When the reaction Si2H6* → 2 SiH3* on Si-terminated C54-TiSi2(111) precovered with 3.9 (Cp) per nm² (supercell area of 1.82 nm²) is calculated with rev-vdW-DF2 (remark: this method missed its lab check on clean surfaces' barriers; the layer has a lower arrangement that the search missed), the activation barrier from the adsorbed reactant is 1.25 eV and the energy of the transition state relative to the gas-phase reactant is 0.90 eV.